First-principles data

Calculations on Ti2CoPd (P4/mmm, No. 123) with r2SCAN+rVV10 yield a volume of 14.2 Å³ per atom.